Compound & Space group & System & Method & Remark & Result \\
\hline
(001)-oriented orthorhombic Al1 Si1 Y1 surface & Cmcm, orthorhombic & outermost layer half a plane of Al, subsurface YSi & r²SCAN & - & outward shift δz of outer Al atoms with respect to mid-slab -0.17 angstrom \\
α-quartz silicon dioxide & - & Al hopping between interstitial positions, singly positive & r²SCAN & - & energy barrier for migration along [0 0 1] 1.41 eV; upper-bound estimate of the three-dimensional migration energy barrier 2.42 eV \\
Ba3CaPdO6 & R-3c & (11-20) surface, ending in 2 Ba over 2 O, from the bulk band edges & r²SCAN & - & electron affinity 1.16 eV \\
monoclinic ZrO2 & P21/c & N on O's site next to a vacancy of O & HSE06 & the host may rearrange around N_O–v_O(+7); N_O–v_O(+7) may not be converged & total magnetic moment in charge state +7 0 μ_B \\
tetragonal As2 Ni2 Sr1 & I4/mmm, tetragonal & - & r²SCAN & - & cell volume per atom 18.3 Å^3/atom \\
monoclinic As1 In3 P2 & Cc, monoclinic & V$_\text{In}$, site 4a at 0.01 0.41 0.01, in the growth that favours it most & r²SCAN+rVV10 with HSE06 band edges & - & ΔH$_f$ (E$_F$ = E$_{VBM}$ + E$_g$/2) 2.43 eV \\
orthorhombic Mg1 Sb2 Sr2 & Cmc2$_1$, orthorhombic & Li$_\text{Mg}$ & DD-RSH-CAM & - & acceptor level (0/−) above E$_v$ 0.05 eV; acceptor level (0/−) below E$_c$ 1.43 eV \\
cubic Cd1 Mg3 Te4 & P$\bar{4}$3m, cubic & Mg hopping between interstitial positions, ion charge: 2, path: the easiest & HSE06 on a learned potential's paths & - & barrier height for migration 0.76 eV \\
(031)-oriented orthorhombic B2 F1 Li6 O6 Rb1 surface & Pnma, orthorhombic & outermost layer 2 Li, subsurface Rb & r²SCAN & - & occupied surface-state energy relative to the VBM 1.02 eV; surface LUMO depth below the bulk conduction band minimum 0.83 eV; half the trace of the surface stress tensor (tensile positive) -0.2 N/m \\
chalcopyrite copper gallium selenide & - & V$_\text{Se}$ & r²SCAN with HSE06 band edges & - & zero-phonon line for hole capture in charge state -1 1.09 eV; Franck–Condon relaxation energy on hole trapping by the -1 charge state 0.38 eV; peak photon energy emitted if hole capture by the -1 charge state is radiative 0.71 eV; emission bandwidth at 300 K for hole capture by a center of charge -1 0.33 eV \\
zircon-type hafnium orthosilicate & - & nearest-neighbor N$_\text{O}$–N$_\text{O}$ pair & r²SCAN & - & metastable acceptor level (0/−) above E$_v$ 2.68 eV; metastable double acceptor level (−/2−) above E$_v$ 2.36 eV \\
HfZrO4 & Pc & Al on Hf's site next to Ga on Hf's site, an ordered alloy & r²SCAN & the host may rearrange around Al_Hf–Ga_Hf(0) & transition level (0/2−) above E$_v$ 0.85 eV \\
cubic Cd4 Se1 Te3 & P$\bar{4}$3m, cubic & Li$_\text{Cd}$ & DD-RSH-CAM & - & acceptor level (0/−) above E$_v$ 0.08 eV; acceptor level (0/−) below E$_c$ 1.76 eV \\
alpha-KHF2 & I4/mcm & (101) surface, ending in half a plane of K over F, from the bulk band edges & HSE06 & - & ionization energy 8.76 eV \\
bridgmanite (magnesium metasilicate) & - & Li$_\text{Mg}$, in the growth that favours it most & r²SCAN with HSE06 band edges & further charges may be stable & E$_{form}$ at the VBM (q = +1) 1.78 eV; E$_{form}$ at the VBM (q = 0) 1.36 eV; E$_{form}$ at the VBM (q = -1) 2.83 eV \\
monoclinic magnesium metaphosphate & C2/c, monoclinic & F$_\text{O}$, site 8f at 0.03 0.38 0.4, in the growth that favours it most & r²SCAN with HSE06 band edges & - & E$_{form}$ at the VBM (q = +1) -2.78 eV; E$_{form}$ at the VBM (q = 0) 2.42 eV; E$_{form}$ at the VBM (q = -1) 7.11 eV \\